DFT-PBEsol predicts that ScAlN2 [P-4m2, No. 115] (-2.4% biaxial strain in (001), no Poisson relaxation) has an average nearest-neighbor distance of 1.933 Å, a d_min(Sc–first shell) of 2.038 Å and a longest Sc bond length in the first coordination shell of 2.038 Å.
DFT-PBEsol gives Ca2ZnN2 [I4/mmm] (+1.6% biaxial strain in the (001) plane, other dimensions held) an average nearest-neighbor distance of 2.043 Å, a d_min(Zn–first shell) of 1.827 Å and a longest Zn bond length in the first coordination shell of 1.827 Å.
DFT-PBEsol predicts that layered LiCoO2 (-3% biaxial strain in (10-10), no Poisson relaxation) has an average nearest-neighbor distance of 1.914 Å, a d_min(Co–first shell) of 1.883 Å and a longest Co bond length in the first coordination shell of 1.898 Å.
DFT-PBEsol predicts that MoTaC2 [P-3m1] (on the lattice of MoVC2) has an average nearest-neighbor distance of 2.132 Å and an average distance from the Ta site to its 6 nearest neighbors of 2.166 Å.
DFT-PBEsol gives BeS [F-43m, No. 216] (lattice fixed to that of BeSe) an average nearest-neighbor distance of 2.219 Å and an average distance from the S site to its 4 nearest neighbors of 2.219 Å.
DFT-PBEsol predicts that PdAsSe [P213, No. 198] (lattice fixed to that of NiAsSe) has an average nearest-neighbor distance of 2.388 Å and an average distance from the Pd site to its 6 nearest neighbors of 2.407 Å.
DFT-PBEsol predicts that LuAl2 [Fd-3m, No. 227] (lattice fixed to that of LaAl2) has an average nearest-neighbor distance of 3.013 Å and an average distance from the Lu site to its 16 nearest neighbors of 3.378 Å.
DFT-PBEsol predicts that tetragonal YC2 [I4/mmm] (+2.25% shear strain between [001] and [100]) has an average nearest-neighbor distance of 1.675 Å, a d_min(Y–first shell) of 2.425 Å and a longest Y bond length in the first coordination shell of 2.657 Å.
DFT-PBEsol predicts that TaC [P-6m2] (on the lattice of TaN) has an average nearest-neighbor distance of 2.218 Å and an average distance from the C site to its 6 nearest neighbors of 2.218 Å.
DFT-PBEsol gives B2NP [P3m1, No. 156] (uniaxial ε_[1-100] = +2.4%, ε⊥ = 0) an average nearest-neighbor distance of 1.693 Å, a d_min(P–first shell) of 1.854 Å and a longest P bond length in the first coordination shell of 1.975 Å.
DFT-PBEsol predicts that NiWMoAl [F-43m, No. 216] (lattice fixed to that of TiWMoAl) has an average nearest-neighbor distance of 2.708 Å and an average distance from the Ni site to its 8 nearest neighbors of 2.708 Å.
DFT-r2SCAN gives SrZn2Sb2 [P-3m1, No. 164] (lattice fixed to that of CaZn2Sb2) an average nearest-neighbor distance of 2.782 Å and an average distance from the Sr site to its 6 nearest neighbors of 3.252 Å.
DFT-r2SCAN gives gray tin (Sn) (+2.25% biaxial strain in (110), no Poisson relaxation) an average nearest-neighbor distance of 2.879 Å, a d_min(Sn–first shell) of 2.879 Å and a longest Sn bond length in the first coordination shell of 2.895 Å.
DFT-PBEsol predicts that CaZn5 [P6/mmm] (on the lattice of CaCu5) has an average nearest-neighbor distance of 2.535 Å and a mean first-shell distance at the Zn site of 2.478 Å.
DFT-PBEsol predicts that Ti2InC MAX phase (+2% biaxial strain in (0001), no Poisson relaxation) has an average nearest-neighbor distance of 2.356 Å, a d_min(Ti–first shell) of 2.131 Å and a longest Ti bond length in the first coordination shell of 2.131 Å.
DFT-PBEsol predicts that TiH2 [I4/mmm] (on the lattice of ZrH2) has an average nearest-neighbor distance of 2.065 Å and an average distance from the Ti site to its 8 nearest neighbors of 2.065 Å.
DFT-PBEsol gives LuH2 [Fm-3m] (on the lattice of ScH2) an average nearest-neighbor distance of 2.046 Å and an average distance from the Lu site to its 8 nearest neighbors of 2.046 Å.
DFT-PBEsol gives NaGaTe2 [I-42d] (on the lattice of CuGaTe2) an average nearest-neighbor distance of 2.546 Å and an average distance from the Na site to its 4 nearest neighbors of 2.695 Å.
DFT-PBEsol gives hcp Hf (applied [0001]–[11-20] shear of +4.5%) an average nearest-neighbor distance of 3.040 Å, a d_min(Hf–first shell) of 3.040 Å and a longest Hf bond length in the first coordination shell of 3.160 Å.
DFT-PBEsol gives YNbO4 [C2/c, No. 15] (lattice fixed to that of LaNbO4) an average nearest-neighbor distance of 1.976 Å and an average distance from the Y site to its 8 nearest neighbors of 2.452 Å.
DFT-r2SCAN gives InGaSbP3 [P3m1, No. 156] (lattice fixed to that of InGaAlP3) an average nearest-neighbor distance of 2.379 Å and an average distance from the Sb site to its 4 nearest neighbors of 2.557 Å.
DFT-PBEsol predicts that 3C-SiC [F-43m, No. 216] (uniaxial ε_[001] = -3%, ε⊥ = 0) has an average nearest-neighbor distance of 1.871 Å, a d_min(C–first shell) of 1.871 Å and a longest C bond length in the first coordination shell of 1.871 Å.
DFT-PBEsol predicts that Al3PAs2 [P3m1, No. 156] (+2% biaxial strain in (10-10), no Poisson relaxation) has an average nearest-neighbor distance of 2.440 Å, a d_min(Al–first shell) of 2.411 Å and a longest Al bond length in the first coordination shell of 2.501 Å.
DFT-PBEsol predicts that InCuO2 [R-3m, No. 166] (lattice fixed to that of LaCuO2) has an average nearest-neighbor distance of 1.982 Å and an average distance from the In site to its 6 nearest neighbors of 2.405 Å.